compound, method, ΔEv (film relative to the substrate) [eV], ΔEc (film relative to the substrate) [eV]
SnO2(110) covered by HgCdO2(100), r²SCAN+rVV10 with HSE06 band edges, 1.92, 0.91